| Formula | System | Functional | Remark | Result |
|---|---|---|---|---|
| (0001)-oriented β-Si3N4 with surface concentrations of 6.0 × 10¹⁴ NH2/cm² and 6.0 × 10¹⁴ NH/cm² | N atom (in C6H18HfN3; bonded to 2 C and Hf; one of 2 alike) of the adsorbed product of the step N-Hf(NEtMe)3* + NH3 → N-Hf(NH2)(NEtMe)2* + HNEtMe (earlier: Hf(NEtMe)4 binds at N-H and loses NEtMe as HNEtMe), adsorbate coverage of 0.67 per nm² | r²SCAN+rVV10 | the product may have lower forms | bond length N-C 1.45 Å; bond length N-Hf 2.05 Å; height above the adsorbate-free surface's top heavy atom 3.0 Å |
| hydroxyl-covered monoclinic HfO2(-111) with OH densities of 2.3 nm⁻² (terminal) and 2.3 nm⁻² (bridging) | N atom (in C9H24HfN3; bonded to 2 C and Hf, and to Hf of the surface; one of 2 alike) of the adsorbed product of the step O-H* + Hf(NEtMe)4 → O-Hf(NEtMe)3* + HNEtMe, adsorbate coverage of 0.76 per nm² | r²SCAN+rVV10 | the product may have lower forms | bond length N-C 1.48 Å; bond length N-Hf 2.17 Å; bond length N-Hf (to the surface) 2.38 Å; height above the adsorbate-free surface's top heavy atom 0.6 Å |
| amorphous SiO2 with 4.1 Si-CH3 per nm² | N atom (in a molecule with no bond to the surface; bonded to 2 C and Si; one of 2 alike) of intact adsorbed SiH2(NEt2)2, coverage 0.69 per nm² | r²SCAN+rVV10 | one small patch, and a learned potential made the glass | bond length N-C 1.46 Å; bond length N-Si 1.71 Å; height above the adsorbate-free surface's top heavy atom 0.8 Å |
| bare Ir(111) | N atom (bonded to 2 C and Hf, and to Ir of the surface; one of 2 alike) of intact adsorbed Hf(NMe2)4, coverage 0.98 per nm² | r²SCAN+rVV10 | - | bond length N-C 1.47 Å; bond length N-Hf 2.34 Å; bond length N-Ir (to the surface) 2.12 Å; height above the adsorbate-free surface's top heavy atom 2.3 Å |